Simulation summary

rock salt yttrium monotelluride in Fm-3m was studied in PBE, where its C44 equals 7.29 GPa.
Within PBE, LaIn3 in Pm-3m is found to have an average volume per atom of 27.7 Å³ per atom.
Within PBE, monoclinic RuCo5Ni intermetallic in Cm (ε_[010] = -2.4%, uniaxial) is found to have a DOS within ~0.2 eV of E_F of 1.389 states/eV per atom, a spin polarization around the Fermi energy of -42.86 %, a largest atomic spin magnetic moment of 1.796 Bohr magnetons, an E_strain of 5.740 meV/atom and a uniaxial tensile stress (negative in compression) of -7.135 GPa.
Within PW91, tetragonal NbTaW2 intermetallic in P4/mmm is found to have a DOS within ~0.2 eV of E_F of 0.683 states/eV per atom and an average Fermi velocity of 6.727 10⁵ m/s.